Calculated properties

r²SCAN+rVV10 predicts that the reaction SiH2I2(g) → SiH2I* + I* (dissociative adsorption) at the two atoms of one dimer (bare Si and bare Si) on otherwise Cl-covered Si(001)-2×1 (2.36 nm² cell) has a d_Si-Si (new bond, final state) of 2.36 Å and a bond distance of the new I-Si bond in the product state of 2.45 Å.